DFT results

HSE06 hybrid DFT run on InSiTe3, sheet, both in-plane lattice constants changed by -1.5% finished: electron affinity χ = 4.1 eV